Calculated properties

[DFT-r2SCAN] underdense amorphous InGaZnO4 of density 5.24 g/cm³, In atom (with a share of the trapped electrons; neighbours O at 2.13, 2.14 and 2.15 Å; nearest metal Ga at 2.64 Å; 2.62 Å from the defect) at interstitial H (charge -1; as a hydroxyl; nearest metals Zn at 2.5 Å, Ga at 2.5 Å, In at 2.6 Å, In at 2.7 Å and Zn at 3.0 Å) (remark: a learned potential made the glass; metals trap two of the electrons, and in HSE06 such forms are almost never as stable as charge +1; includes a lasting rearrangement of the glass): change in atomic-sphere s occupancy Δns (same atom, with the defect minus without) = 0.15